First-principles data

orthorhombic calcium magnesium rhodium nitride CaMgRh2N2 (Fmmm)
functional: DFT (r2SCAN)
volume: 14.4 Å3/atom